{"compound": "Ta2Ni3", "space_group": "P4/nmm", "system": "+1% biaxial strain in the (001) plane, other dimensions held", "method": "GGA-PBEsol", "density of states within about 0.2 eV of the Fermi energy [states/eV per atom]": 0.499, "E(ε) − E(0) [meV per atom]": 4.041, "average in-plane normal stress (+ tensile, − compressive) [GPa]": 4.955}
{"compound": "Ga₂CS", "space_group": "P4̄m2, no. 115", "method": "PET-OMat-S (machine-learned potential)", "ΔEf [eV/atom]": -0.12}
{"compound": "YTlSe2", "space_group": "R-3m", "method": "PET-OMat-S (machine-learned potential)", "C44 [GPa]": 24.23, "Voigt-Reuss-Hill Poisson ratio ν_VRH": 0.256, "polycrystalline longitudinal sound velocity [km s⁻¹]": 3.329, "aggregate shear-wave velocity VS [km s⁻¹]": 1.906, "Debye temperature from elastic constants [K]": 204.0}
{"compound": "Sc6TeSSe", "space_group": "Cm", "method": "WC", "remark": "doubtful: the average over energy may be far from the value at the Fermi level itself, and can even change the other way", "density of states within about 0.2 eV of the Fermi energy [states/eV per atom]": 0.838}